With DFT (PBE), we obtain for a Zn3O2S(100) slab (No. 44) (film thickness 5.2 Å) an IP of 6.0 eV. Calculations on an ordered AlP0.5Sb0.5(11-20) slab (No. 160) (film thickness 8.2 Å) with DFT (PBEsol) yield an IP of 5.2 eV. Calculations on an Y2ScInN4(100) slab (No. 119) (film thickness 12.0 Å) with DFT (PBE) yield an IP of 3.7 eV. Calculations on a 2D slab of Ga6Te5Se with r2SCAN meta-GGA (remark: doubtful) yield an IP of 5.6 eV.